Ta2WB6 [R-3m]; RPA@r2SCAN; energy of mixing from TaB2 and WB2 in the P6/mmm structure: 0.589 meV/atom